First-principles data

According to PET-MAD-S 1.6 (machine-learned potential), NiSi2 in Fm-3m (-1.5% uniaxial strain along [001]) has an energy relative to the unstrained structure of 1.801 meV per atom and a longitudinal stress in uniaxial tension (+) or compression (−) of -2.973 GPa.
According to MACE-MPA-0 (machine-learned potential), Cu1 Nd2 O4 in I4/mmm, no. 139 (+1.5% uniaxial strain along [001], other dimensions held) has an energy relative to the unstrained structure of 2.022 meV per atom and a longitudinal stress in uniaxial tension (+) or compression (−) of 3.044 GPa.
According to PET-MAD-S 1.6 (machine-learned potential), Mo1 Ta1 in Cmmm, no. 65 (+2.4% shear strain between [100] and [010]) has an energy relative to the unstrained structure of 1.491 meV per atom and a stress in shear of 1.239 GPa.
According to MACE-MPA-0 (machine-learned potential), Hf1 O4 Ti1 in Pc, no. 7 (+3.6% uniaxial strain along [010], other dimensions held) has an energy relative to the unstrained structure of 12.93 meV per atom and a longitudinal stress in uniaxial tension (+) or compression (−) of 10.06 GPa.
At the CHGNet 0.3.0 (machine-learned potential) level, tetragonal HfO2 (-1% biaxial strain in the (001) plane) shows an energy relative to the unstrained structure of 3.502 meV per atom and an average in-plane normal stress (+ tensile, − compressive) of -4.963 GPa.
At the GFN1-xTB (tight binding) level, Ga2Al2P3As in Cm (+1% uniaxial strain along [001]) shows an energy relative to the unstrained structure of 0.687 meV per atom and a longitudinal stress in uniaxial tension (+) or compression (−) of 0.981 GPa.
At the LDA level, rock-salt PbTe in Fm-3m (+0.5% biaxial strain in the (001) plane) shows an energy relative to the unstrained structure of 0.685 meV per atom and an average in-plane normal stress (+ tensile, − compressive) of 0.682 GPa.
At the Tersoff (force field) level, Ge1 Si3 in Imm2, no. 44 (+0.5% biaxial strain in the (010) plane) shows an energy relative to the unstrained structure of 0.663 meV per atom and an average in-plane normal stress (+ tensile, − compressive) of 1.029 GPa.
According to PET-OMat-S (machine-learned potential), O3 Sn1 Zn1 in C2/m, no. 12 (+0.8% biaxial strain in the (100) plane) has an energy relative to the unstrained structure of 0.851 meV per atom and an average in-plane normal stress (+ tensile, − compressive) of 1.349 GPa.
According to PBEsol, C1 Ge2 Si3 in P3m1, no. 156 (+2.25% biaxial strain in the (0001) plane) has an energy relative to the unstrained structure of 9.189 meV per atom and an average in-plane normal stress (+ tensile, − compressive) of 3.877 GPa.
At the LDA level, a two-dimensional crystal of S4 Sn1 Zr1 (+1% biaxial strain in its plane) shows an energy relative to the unstrained structure of 2.062 meV per atom and a mean in-plane stress (σxx + σyy)/2 (negative in compression) of 0.853 N/m.
According to PBEsol, Se1 Te1 Zn2 in R3m, no. 160 (-3% biaxial strain in the (0001) plane, other dimensions held) has an energy relative to the unstrained structure of 22.09 meV per atom and an average in-plane normal stress (+ tensile, − compressive) of -4.698 GPa.